- silver copper aluminum selenide (AgCuAl2Se4) (I-42m), absolute temperature 300 K: r²SCAN a-axis lattice thermal conductivity of a single 100 nm grain 1.8 W m⁻¹ K⁻¹, κ_L along b in a single 100 nm grain 1.8 W m⁻¹ K⁻¹, phonon thermal conductivity in the c direction inside one 100 nm grain 0.92 W m⁻¹ K⁻¹
- molybdenum chloride (MoCl3) (P-31c), absolute temperature 300 K: r2SCAN+U+rVV10 a-axis lattice thermal conductivity of a single 100 nm grain 3.7 W m⁻¹ K⁻¹, κ_L along b in a single 100 nm grain 3.7 W m⁻¹ K⁻¹, phonon thermal conductivity in the c direction inside one 100 nm grain 0.64 W m⁻¹ K⁻¹
- cobalt manganese selenide (Co2MnSe4) (C2/m), absolute temperature 600 K: r²SCAN (remark: metallic, and in good metals electrons carry most of the heat; the lattice part leaves out scattering by electrons, so may be too high) a-axis lattice thermal conductivity of a single 100 nm grain 1.3 W m⁻¹ K⁻¹, κ_L along b in a single 100 nm grain 2.5 W m⁻¹ K⁻¹, phonon thermal conductivity in the c direction inside one 100 nm grain 1.8 W m⁻¹ K⁻¹
- K2VAs2 (Ibam), at 300 K: r2SCAN+rVV10 a-axis lattice thermal conductivity of a single 100 nm grain 0.90 W m⁻¹ K⁻¹, κ_L along b in a single 100 nm grain 0.78 W m⁻¹ K⁻¹, phonon thermal conductivity in the c direction inside one 100 nm grain 3.5 W m⁻¹ K⁻¹
- BaCa4Se5 (C2/m), at 600 K: r2SCAN+rVV10 a-axis lattice thermal conductivity of a single 100 nm grain 1.6 W m⁻¹ K⁻¹, κ_L along b in a single 100 nm grain 2.0 W m⁻¹ K⁻¹, phonon thermal conductivity in the c direction inside one 100 nm grain 1.5 W m⁻¹ K⁻¹
- calcium antimonide (Ca2Sb) (I4/mmm), absolute temperature 300 K: r2SCAN+rVV10 a-axis lattice thermal conductivity of a single 100 nm grain 3.3 W m⁻¹ K⁻¹, κ_L along b in a single 100 nm grain 3.3 W m⁻¹ K⁻¹, phonon thermal conductivity in the c direction inside one 100 nm grain 1.9 W m⁻¹ K⁻¹
- Gd3ScO6 (Cmc21), at 300 K: r²SCAN a-axis lattice thermal conductivity of a single 100 nm grain 2.3 W m⁻¹ K⁻¹, κ_L along b in a single 100 nm grain 2.1 W m⁻¹ K⁻¹, phonon thermal conductivity in the c direction inside one 100 nm grain 3.1 W m⁻¹ K⁻¹
- CdAs2O6 (P-31m), at 600 K: r²SCAN a-axis lattice thermal conductivity of a single 100 nm grain 6.2 W m⁻¹ K⁻¹, κ_L along b in a single 100 nm grain 6.2 W m⁻¹ K⁻¹, phonon thermal conductivity in the c direction inside one 100 nm grain 2.4 W m⁻¹ K⁻¹